Compound & Case & Method & Remark & Length of the O-O bond [Å] & Highest harmonic vibrational frequency of the defect atoms (host fixed) [cm⁻¹] & ⟨q$_{Bader}$⟩ of those O atoms [e] \\
\hline
interstitial O$_{2}$ molecule in amorphous In-Ga-Zn oxide (In:Ga:Zn = 1:4:1) & charge 0, as a triplet O2 molecule, with O bonded to no metal, and O bonded to In at 2.50 Å & r²SCAN & a learned potential made the glass & 1.212 & 1520 & -0.09 \\